Computed values

* diffusion of the pair of substitutional Al and a vacancy on Si sites along the (131) twin boundary in C54 TiSi2, a < b < c: PBEsol (remark: not checked against measurements) defect segregation energy with respect to bulk TiSi2 (negative = bound) -1.45 eV